Simulation summary

CuInO8W2 in C2/c, #15 was studied in DFT-r2SCAN, where its mean distance from In to its 6 nearest neighbours equals 2.166 Å.
Within DFT-PBEsol, a cadmium atom occupying a lead lattice site (CdPb) in antiperovskite Ca3OPb (on 1 of 8 sublattice sites) (remark: doubtful) is found to have a net spin moment of the cell of 0.043 μB.
Within DFT (LDA), a two-dimensional crystal of 3R-niobium diselenide (4-layer) is found to have a density of states within about 0.2 eV of the Fermi level of 0.901 states/eV per atom.
Ag2GeO3 in Pmmn was studied in DFT-PBEsol, where its lattice constant a equals 3.045 Å, its lattice constant b equals 10.96 Å, its lattice constant c equals 4.852 Å, its density equals 6.897 g/cm³, its mean distance to the nearest neighbour equals 1.911 Å and its shortest distance between two atoms equals 1.726 Å.
a (100)-oriented ordered AlP0.6Sb0.4 surface in I-4m2, #119 (8.1 Å thick) was studied in DFT-PBE, where its electron affinity equals 4.41 eV.
ordered CdTe0.75Se0.25 in P-43m, #215 was studied in SevenNet-l3i5 (machine-learned potential), where its bulk modulus equals 36 GPa.
Within HSE06@PBE, a two-dimensional crystal of SSeSnZn in R3m, #160 (3-layer) (remark: doubtful) is found to have an electron affinity of 3.80 eV.
A (0001) film of Lu2O3 (about 12 Å thick, with Se for the outermost O) was studied in WC, where its ionization energy equals 5.98 eV.
Within SevenNet-0 (machine-learned potential), BrCl3Cs6O in R-3c, #167 is found to have an energy of formation of -1.73 eV/atom.
Within DFT-r2SCAN, Pb3CSe in P3m1 is found to have a density of states within about 0.2 eV of the Fermi level of 0.370 states/eV per atom.
A neutral iron-on-copper antisite defect (FeCu) in CuFeMn2O6 in R3, #146 (supercell of 40 atoms) was studied in DFT-PBEsol (remark: doubtful: the moment doesn't fit the electron count, so bands are partly filled on this k-mesh), where its calculated gap between filled and empty levels equals 0.000 eV.
a (001)-oriented CoRu surface in P2/m, #10 (12.7 Å thick) was studied in DFT-PBE, where its work function equals 4.95 eV.